{"formula": "Ca2(CN2)Cl2", "sg": "C2/m", "xc": "r2SCAN shifted to the HSE06 gap", "RI at 589 nm (along b)": 1.71, "refractive index (589 nm, 26° from c)": 1.72, "principal refractive index at 589 nm (18° from a)": 2.01}